freestanding (100)-oriented HfO2 thin film 6 cation layers thick, cut from the ferroelectric orthorhombic Pca2_1 phase, polar along c, 1 × (2 N in place of 3 O) on each face of the 25 Å² cell | r2SCAN+rVV10 (remark: not checked against measurements) | in-plane surface stress τ in the direction of the 5.01 Å cell vector (positive in tension) -4.43 N/m | diagonal component of the surface stress tensor perpendicular to the 5.01 Å lattice vector (tension taken as positive) -3.59 N/m | magnitude of the surface stress fxy (x along the 5.01 Å cell edge) 3.10 N/m